Computed values

Task: estimate the HISS result for B on Ge's site with added H near the interface of GeO2 on Ge(001) (3.6 Å into the Ge from interface 1) (remark: one site in one model; one charge is only metastable; the same calculation in HSE06 missed its lab check).
Answer: Fermi energy relative to the Ge VBM at which charge states -1 and -2 are equally stable 0.96 eV

Q: What does TASK on r2SCAN geometries give for Zn₂SnO₄ (P₄₁₂₂) doped to 1.5×10²¹ cm⁻³ with Ga on the Zn sublattice (6.25% of sites) (periodic array of neutral dopants, site beside 6 O, at the undoped r2SCAN lattice, site symmetry 2, no spin-orbit coupling) (remark: not checked against measurements; another form is close in energy, and other methods may prefer it)?
A: The Fermi level relative to the conduction band minimum in the rigid-band model of the undoped host with the same number of electrons is 1.286 eV and the Fermi-level DOS of the undoped crystal in the rigid-band approximation (RBA) at the same electron density n is 2.3e+21 per eV per cm³.